Compound  System  Functional  Remark  Mean energy change per solute atom on segregation from its lowest-energy site in bulk NiSi (negative if trapped) [eV]
O at the asymmetric 104° grain boundary (2 -3 5)/(-1 0 -1) in MnP-type NiSi  lowest arrangement found, 3.16 solute atoms per nm²  RPBE  not checked against measurements; the solute changed the boundary's structure; may depend on the cell's size  -2.54